crystal; system; theory; remark; result
β-Si3N4(0001) with 6.0 OH and 6.0 NH per nm², carrying the product of O-H* + Ru(EtCp)(dmpd) → O-Ru(EtCp)* + Hdmpd; reaction Ru(EtCp)* + H2 → RuH* + EtCpH, 1.50 nm² of surface per supercell; rev-vdW-DF2//r²SCAN+rVV10; "not checked against measurements; a lower path may exist; the reference surface relaxed to a lower form; the slab has a lower form"; transition-state energy relative to the separated reactants 0.92 eV
bare TiN(100) slab; "reaction C4H10O3P* + H2O → BuPO3H2 + OH* at a full inhibitor layer of butylphosphonic acid (bound by BuPO3H2 → PC4H10O3* + ½ H2; 5.6 per nm²), 1.78 nm² of surface per supercell"; RPBE//r²SCAN+rVV10; "r2SCAN+rVV10 missed its lab check on layers' densities and losses; a higher saddle may lie on the way"; transition-state energy relative to the separated reactants 2.35 eV
amorphous HfO2 surface with an OH density of 6.7 nm⁻²; "reaction O-H* + Hf(NMe2)4 → O-Hf(NMe2)3* + HNMe2 (Hf(NMe2)4 = tetrakis(dimethylamido)hafnium) at a full inhibitor layer of p-toluidine (bound by toluidine + OH* → C7H8N* + H2O; 4.2 per nm²), 1.19 nm² of surface per supercell"; optB88-vdW//r²SCAN+rVV10; "not checked against measurements; from a constrained structure, not a true saddle; one patch of a glass that a learned potential made"; "transition-state energy relative to the separated reactants 5.09 eV; activation energy from the adsorbed state 6.01 eV; inhibitor-induced shift in transition-state energy (inhibited minus uninhibited surface, each at its best site) 7.11 eV"
amorphous SiO2 surface with an OH density of 4.1 nm⁻²; "reaction O-H* + Ru(tmm)(CO)3 → O-Ru(CO)3(tmm·H)* (Ru(tmm)(CO)3 = tricarbonyl(trimethylenemethane)ruthenium) at a full inhibitor layer of (dimethylamino)dimethyl(3,3,3-trifluoropropyl)silane (bound by SiMe2(C2H4CF3)(NMe2) + H* → SiC5H10F3* + C2H7N; 2.1 per nm²), 1.45 nm² of surface per supercell"; rev-vdW-DF2//r²SCAN+rVV10; "not checked against measurements; from a constrained structure, not a true saddle; one patch of a glass that a learned potential made; the slab has a lower form"; "transition-state energy relative to the separated reactants 1.10 eV; activation energy from the adsorbed state 1.63 eV; inhibitor-induced shift in transition-state energy (inhibited minus uninhibited surface, each at its best site) 0.86 eV"
a-TiO2 (4.1 OH nm⁻²) holding the O-Ru(C5H5)* left by the reaction of bis(cyclopentadienyl)ruthenium with O-H*, which releases cyclopentadiene; reaction Ru(C5H5)* + H2 → RuH* + CpH, 1.46 nm² of surface per supercell; r²SCAN+rVV10; "not checked against measurements; a higher saddle may lie on the way; one patch of a glass that a learned potential made; the reference surface relaxed to a lower form"; transition-state energy relative to the separated reactants 0.95 eV
non-crystalline RuO2 skin on Ru(0001) carrying 3.8 OH groups per nm² (native oxide of ruthenium, modelled); "reaction Ru(EtCp)2 → C14H17Ru* + H* (by C-H scission; Ru(EtCp)2 = bis(ethylcyclopentadienyl)ruthenium) at a full inhibitor layer of butanethiol (bound by BuSH + OH* → C4H9S* + H2O; 3.8 per nm²), less one molecule per cell,, 1.57 nm² of surface per supercell"; optB88-vdW//r²SCAN+rVV10; "not checked against measurements; an unconfirmed saddle; its electronic state is in doubt; one patch of a glass that a learned potential made; the reference layer relaxed to a lower form"; "transition-state energy relative to the separated reactants 1.05 eV; activation energy from the adsorbed state 2.20 eV; inhibitor-induced shift in transition-state energy (inhibited minus uninhibited surface, each at its best site) 1.58 eV"
amorphous Al2O3 with 7.2 F per nm²; "reaction [C5H15NSi]* + HfCl4 → [C5H15NSi]·HfCl4 at a full inhibitor layer of (dimethylamino)trimethylsilane (bound by SiMe3(NMe2) → SiMe3(NMe2)*; 0.9 per nm²), 1.11 nm² cell"; optB88-vdW//r²SCAN+rVV10; "not checked against measurements; one patch of a glass that a learned potential made; the slab has a lower form"; "transition-state energy relative to the separated reactants 1.10 eV; activation energy from the adsorbed state 2.51 eV; reaction energy from the separated reactants to the adsorbed products 0.25 eV; overall reaction energy, separated reactants to separated products 1.28 eV"
bare Ru(10-10) surface; "reaction [C6H6N]* + MoCl5 → Cl* + [C6H6N]MoCl4* at a full inhibitor layer of aniline (bound by aniline → C6H6N* + ½ H2; 3.3 per nm²), 0.92 nm² of surface per supercell"; optB88-vdW//r²SCAN+rVV10; "not checked against measurements; its electronic state is in doubt; r2SCAN+rVV10's magnetism here may be an artefact"; "transition-state energy relative to the separated reactants -1.22 eV; reaction energy from the separated reactants to the adsorbed products -1.60 eV"
bare Co(0001) surface; "reaction Ru(EtCp)2 → C14H17Ru* + H* (by C-H scission; Ru(EtCp)2 = bis(ethylcyclopentadienyl)ruthenium) at a full inhibitor layer of butylphosphonic acid (bound by BuPO3H2 → PC4H10O3* + ½ H2; 5.4 per nm²), 1.47 nm² of surface per supercell"; rev-vdW-DF2//r²SCAN+rVV10; "not checked against measurements; a structure isn't fully relaxed; a surface atom is drawn up, over an unknown barrier; from a constrained structure, not a true saddle; the inhibitors move aside, over an unknown barrier"; "transition-state energy relative to the separated reactants 5.46 eV; activation energy from the adsorbed state 5.90 eV; inhibitor-induced shift in transition-state energy (inhibited minus uninhibited surface, each at its best site) 5.85 eV"
bare Cu(111) surface; "reaction RuO4 → RuO3* + O* at a full inhibitor layer of isopropanol (bound by iPrOH → C3H7O* + ½ H2; 3.4 per nm²), less one molecule per cell,, 1.48 nm² of surface per supercell"; optB88-vdW//r²SCAN+rVV10; not checked against measurements; "transition-state energy relative to the separated reactants -2.22 eV; activation energy from the adsorbed state 0.65 eV; inhibitor-induced shift in transition-state energy (inhibited minus uninhibited surface, each at its best site) -0.32 eV; reaction energy from the separated reactants to the adsorbed products -2.55 eV"
bare W(110) surface; "reaction HfCl4 → HfCl3* + Cl* at a full inhibitor layer of 1-octanethiol (bound by OctSH → C8H17S* + ½ H2; 6.1 per nm²), less one molecule per cell,, 1.48 nm² of surface per supercell"; r²SCAN+rVV10; "not checked against measurements; the inhibitors move aside, over an unknown barrier; the top may be a constrained point on the way into the layer"; "transition-state energy relative to the separated reactants 0.80 eV; inhibitor-induced shift in transition-state energy (inhibited minus uninhibited surface, each at its best site) 3.82 eV"
amorphous WO3 with 4.1 OH per nm² (a model of tungsten's native oxide); "reaction [C2H3O2]* + MoCl5 → Cl* + [C2H3O2]MoCl4 at a full inhibitor layer of acetic acid (bound by AcOH + OH* → C2H3O2* + H2O; 3.4 per nm²), less one molecule per cell,, 1.46 nm² cell"; r²SCAN+rVV10; "not checked against measurements; from a constrained structure, not a true saddle; one patch of a glass that a learned potential made"; "transition-state energy relative to the separated reactants 0.18 eV; activation energy from the adsorbed state 1.27 eV"